DFT results

crystal; space group; case; theory; remark; result
gaseous SiO⁺; -; doublet, cation of: silicon monoxide; ωB97X-D3(BJ); -; Si-O distance 1.520 Å
bare Si(100), with buckled dimers (p(2×2)); -; band of the C-H stretch of CH3 bonded to N (one mode per cell) at the reacting site after the step Hf(NEtMe)4 → Hf(NEtMe)3* + NEtMe*, 1.2 nm² cell; rev-vdW-DF2; the product may have lower forms; mean length of the stretching bonds 1.108 Å
gas-phase dissociative electron attachment e⁻ + ZrCl2(OMe) → ZrCl(OMe)⁻ + Cl; -; -; PBE0-D3(BJ)//ωB97X-D3(BJ); not checked against measurements; thermochemical threshold energy at 0 K 4.44 eV
Zr2Al; I4/mcm; -; TASK; not checked against measurements; "product ρλ of resistivity and mean free path (constant mean free path, along a) 16.6 ×10⁻¹⁶ Ω m²; product ρλ of resistivity and mean free path (constant mean free path, along c) 10.2 ×10⁻¹⁶ Ω m²; product ρλ of resistivity and mean free path (constant mean free path, averaged over directions) 13.7 ×10⁻¹⁶ Ω m²"
methylated amorphous SiO2 (a model of SiOCH), with 2.8 Si-CH3 and 1.4 OH per nm²; -; "reaction O-H* + Ru(cymene)(chd) → O-Ru(chd)(cymene·H)* (Ru(cymene)(chd) = (1,3-cyclohexadiene)(p-cymene)ruthenium) at a full inhibitor layer of (dimethylamino)trimethylsilane (bound by SiMe3(NMe2) + H* → SiC3H9* + C2H7N; 0.7 per nm²), 1.45 nm² cell, gas at 10 Pa"; transition-state theory on ωB97M-V//r²SCAN+rVV10; "not checked against measurements; an unconfirmed saddle; one patch of a glass that a learned potential made; the slab may have a lower form; with estimated vibrations"; log10 of the rate constant of the reaction from the adsorbed state in s⁻¹ (250 °C) -13.1
one tungsten atom on an unsupported GaSe monolayer with one selenium vacancy on the upper side; -; -; HSE06+rVV10 on r²SCAN+rVV10 geometries; "not checked against measurements; assumes that the spin changes freely; leaving the opening costs more"; barrier to pass through the sheet from its deepest site 5.28 eV
Ar–Co pair (neutral atoms, isolated); -; lowest electronic state found; scalar-relativistic r²SCAN; -; "energy of the next electron configuration found above the lowest (1.4 Å apart) 0.47 eV; energy of the next electron configuration found above the lowest (1.5 Å apart) 0.58 eV; energy of the next electron configuration found above the lowest (1.6 Å apart) 0.54 eV; energy of the next electron configuration found above the lowest (1.8 Å apart) 0.08 eV; energy of the next electron configuration found above the lowest (2 Å apart) 0.11 eV; energy of the next electron configuration found above the lowest (2.2 Å apart) 0.07 eV"
Al-doped ZnO (P63mc, 2.78% of Zn sites substituted, 1.2×10²¹ cm⁻³); -; periodic array of neutral dopants, at the undoped r2SCAN lattice; r2SCAN; not checked against measurements; change from spin-orbit coupling in the Fermi level's depth in the band (undoped host with as many electrons in rigid bands) 0.001 eV
gas-phase ligand exchange Cu(acac)2 + AlCl3 → Cu(acac)Cl + Al(acac)Cl2; -; acac: acetylacetonate; r²SCAN-D4 on a saddle from the learned potential OrbMol-v2; "not checked against measurements; DFT didn't confirm this saddle"; transition-state electronic energy relative to the separated reactants (doublet path) -110.8 kJ/mol
amorphous indium gallium zinc oxide with an atomic ratio of In:Ga:Zn = 2:1:2; -; "Zn atom (neighbours O at 1.97, 2.03, 2.03 and 2.09 Å; nearest metal In at 2.90 Å; 2.15 Å from the defect) at an O vacancy (charge +2; the missing O was bonded to 1 Ga and 3 Zn; nearest metals Ga at 2.1 Å, Zn at 2.2 Å, Zn at 2.3 Å, Zn at 2.7 Å and Zn at 3.2 Å)"; HSE06 ΔSCF on r²SCAN geometries; "not checked against measurements; a learned potential made the glass; includes a lasting rearrangement of the glass; without the cell's charged background, about 0.2 eV higher per unit of positive charge"; core-level Zn 2p binding-energy shift (relative to its element's mean in the defect-free film) 0.36 eV
CuCl2 surface with (001) orientation; -; reaction Cu(PMe3)* + PMe3(g) → Cu(PMe3)2* at a top Cu atom (originally bonded to 4 Cl), 1.67 nm² cell; r²SCAN+rVV10; "not checked against measurements; a lower magnetic state may exist; a state may be metastable; a structure isn't fully relaxed; another spin state is close in energy; includes a change of distant moments; its electronic state is in doubt"; reaction energy of the ligand's uptake -0.90 eV
gaseous GeMeCl2; -; name: dichloro(methyl)germanium; ωB97M-V//ωB97X-D3(BJ); -; "Ge 4p share of the orbital emptied by vertical ionization 37 %; Cl 3p share of the orbital emptied by vertical ionization 26 %; Ge 4s share of the orbital emptied by vertical ionization 19 %; C 2p share of the orbital emptied by vertical ionization 10 %; share of the orbital emptied by vertical ionization that lies outside the free atoms' occupied shells 4 %; root-mean-square radius of the orbital emptied by vertical ionization 1.9 Å"